{"compound": "amorphous Si2N2O with 1.7 NH2, 3.4 OH and 3.4 NH per nm²", "system": "etch step (*N)(*O)2Si(OH) + H2O(g) + H2O(g) → (*N)(*O)Si(OH)2 + *OH + H2O(g) (H2O breaking the Si-O back bond, with a second H2O as the proton's relay), at the Si that starts bonded to O at 1.62, O at 1.63, O at 1.63 and N at 1.71 Å, whose 1.63 Å bond breaks, 1.18 nm² cell", "method": "RPBE//r²SCAN+rVV10", "remark": "not checked against measurements; a better way to the gas may need less; its edge-sharing tetrahedra may be unusually reactive; one patch of a glass that a learned potential made; one site of one small amorphous model; the surface is metastable, as it has a lower form", "energy required to desorb the volatile reaction product [eV]": 0.47}
{"compound": "α-cristobalite SiO2(101) with 4.9 NH2 per nm²", "system": "etch step (*O)3Si(NH2) + HF(g) + HF(g) → (*O)2SiF(NH2) + *OH + HF(g) (HF breaking the Si-O back bond, with a second HF as the proton's relay), 1.63 nm² cell", "method": "r²SCAN+rVV10", "remark": "not checked against measurements; a better way to the gas may need less; the surface is metastable, as it has a lower form", "energy required to desorb the volatile reaction product [eV]": 0.65}